At the HSE level, MnBeZn2O4 in I-42m shows a lattice constant a of 4.483 Å, a lattice constant c of 8.489 Å, a density of 5.035 g/cm³, a mean distance to the nearest neighbour of 1.792 Å, a shortest distance from Zn to its first shell of neighbours of 1.974 Å and a longest distance from Zn to its first shell of neighbours of 1.974 Å.
At the HSE03 level, MgNi in P4/mmm shows a theoretical band gap of 0.0 eV.
At the SevenNet-0 (machine-learned potential) level, Sc2InAlN4 in Cmmm (-1% biaxial strain in the (100) plane) shows a volume of 11 Å³/atom.
According to HSE, YZnPO in R-3m has a volume of 16 Å³/atom.
At the HSE03 level, Mg2NiO3 in P-3m1 shows a net moment of 0.3 μB/atom.
According to r²SCAN, NbSi in Cmcm has a volume of 15 Å³/atom.
At the GGA-PBEsol level, half-Heusler NbRuSb in F-43m (-3.6% (001) biaxial strain) shows a theoretical smallest direct gap of 1.220 eV.
At the r²SCAN level, Zr4Te3S in Pm shows a density of 6.949 g/cm³, a mean distance to the nearest neighbour of 2.782 Å, a lattice constant a of 6.868 Å, a lattice constant b of 3.726 Å, a lattice constant c of 7.283 Å and a β of the conventional cell of 91.13 °.
At the GGA-PBEsol level, KCuCl2 in I-42d (-1.5% biaxial strain in the (001) plane) shows an energy relative to the unstrained cell of 1.645 meV/atom and a mean in-plane stress, positive in tension of -0.734 GPa.
According to GW (G₀W₀@r2SCAN), BaSrZnAsSb in Pm has a theoretical band gap of 1.0 eV.
According to HSE, gahnite (zinc aluminate) ([110] axis strained by -2.25%, remaining dimensions unchanged) has a mean distance to the nearest neighbour of 1.900 Å, a shortest distance from Al to its first shell of neighbours of 1.891 Å and a longest distance from Al to its first shell of neighbours of 1.908 Å.
At the mBEEF level, Rb2HfBr6 in Fm-3m shows an energy of formation of -1.9 eV/atom.
According to PET-OMat-S (machine-learned potential), LaMgNi2Ga2 in P-3m1 has a shear modulus (Hill average) of 36.26 GPa, a Young's modulus (Hill average) of 94.58 GPa, an elastic constant C11 of 146.7 GPa, an elastic constant C12 of 54.27 GPa, an elastic constant C13 of 52.10 GPa and an elastic constant C33 of 118.2 GPa.
According to r²SCAN, InSi3C3N in Pm has an energy of formation of -0.3 eV/atom.
According to PET-OMat-S (machine-learned potential), CaSeO4 in Pmn21 (remark: without LO-TO splitting) has a top optical phonon of 864 cm-1.
At the TM level, beta-tin ([100] axis strained by -3.6%, remaining dimensions unchanged) (remark: doubtful) shows an energy relative to the unstrained cell of 12.56 meV/atom.